crystal & theory & remark & d(Ta–C) at the transition state for the bond being cleaved [Å] & imaginary frequency of the transition state (magnitude, rigid slab) [cm⁻¹] & total net Bader charge of the adsorbed species in the TS geometry [e] & ΔZPE‡ (forward) [eV] \\
\hline
reaction TaCp(CO)2* → TaCp(CO)* + CO* on Si-terminated TaSi2(10-12) & rev-vdW-DF2 & the barrier may be too low, as DFT didn't follow the whole path & 3.44 & 87 & 0.06 & 0.00 \\